Computed values

DFT-PBEsol predicts that Ta4Mo3(0001) surface (R-3m) (slab thickness = 6.5 Å) (remark: doubtful) has a density of electronic states g(E) within roughly 0.2 eV on either side of the Fermi level of 1.283 states/eV per atom.

DFT-HSE06 gives Mg3LaY2Ir3 (Amm2) a density of electronic states g(E) within roughly 0.2 eV on either side of the Fermi level of 0.427 states/eV per atom.